DD-PBE0 on HSE06 geometries predicts that a La substitutional on Hf next to a W substitutional on Hf in hafnium zirconate (No. 7) (polar orthorhombic phase, Hf and Zr in alternate (001) planes, charge -1, spin 1, about C1 symmetry, nucleus: Hf with 7 O at 2.04 to 2.24 Å, 3.46 Å from the atom with the most spin) (remark: hardly checked against measurements for such a metal; the isotropic part lacks core polarization) has an isotropic ¹⁷⁷Hf hyperfine coupling a of 7.12 MHz and an axial ¹⁷⁷Hf hyperfine coupling b (A∥ = a + 2b) of 0.30 MHz. r2SCAN on HSE06 geometries gives a Nb substitutional on Hf next to an O-site vacancy in baddeleyite-type hafnium(IV) oxide (charge +2, spin 1/2, on the O site with 3 Hf at a mean 2.08 Å, about C1 symmetry, nucleus: Hf with 7 O at 2.04 to 2.30 Å, 3.48 Å from the atom with the most spin) (remark: hardly checked against measurements for such a metal; the isotropic part lacks core polarization) an isotropic ¹⁷⁷Hf hyperfine coupling a of 19.9 MHz and an axial ¹⁷⁷Hf hyperfine coupling b (A∥ = a + 2b) of 0.83 MHz. PBEsol on HSE06 geometries gives a Hf substitutional on Al next to a Sc substitutional on Al in w-aluminium nitride (charge 0, spin 1/2, about C1 symmetry, nucleus: Hf with 4 N at 2.02 to 2.09 Å, part of the defect, 3.02 Å from the atom with the most spin) (remark: hardly checked against measurements for such a metal; the isotropic part lacks core polarization) an isotropic ¹⁷⁷Hf hyperfine coupling a of 71.4 MHz and an axial ¹⁷⁷Hf hyperfine coupling b (A∥ = a + 2b) of 23.0 MHz. DD-PBE0 on HSE06 geometries predicts that an Al substitutional on Si next to a B substitutional on Si in hafnon (hafnium(IV) silicate) (charge -1, spin 1/2, about Cs symmetry, nucleus: Hf with 8 O at 2.07 to 2.31 Å, 2.31 Å from the atom with the most spin) (remark: the isotropic part lacks core polarization) has an isotropic ¹⁷⁷Hf hyperfine coupling a of -11.4 MHz and an axial ¹⁷⁷Hf hyperfine coupling b (A∥ = a + 2b) of -0.68 MHz.